Simulation summary

| Compound | Space group | Functional | Surface energy [J/m²] |
|---|---|---|---|
| cubic TiV<sub>2</sub>O<sub>4</sub> (3 1 0) | Fd-3m, No. 227 | r²SCAN+U | 1.67 |